Calculated properties

Compound, Space group, Theory, Volume [Å³ per atom]
potassium strontium cadmium sulfide (K2SrCd2S4), "C2/m, No. 12", PBEsol, 26.7
Y4PAsBi2, "P2/m, No. 10", r2SCAN, 27.4